Simulation summary

With r²SCAN molecular dynamics, we obtain for the recoil ejection of NH from the surface of β-Si3N4(0001) with 6.0 F and 6.0 NH per nm² (kick along the outward normal to the group NH as a whole, which has 2 N-Si bonds to the surface and whose N lies 1.32 Å below the highest atom, 1.50 nm² cell at 0 K, one trajectory after a recoil of 12.06 eV) a kinetic energy of the NH along the normal (at 65.06 fs) of 0.53 eV, a kinetic energy of the NH along the normal (at 84.9 fs) of 0.47 eV and a kinetic energy of the NH along the normal (at 105.01 fs) of 0.47 eV.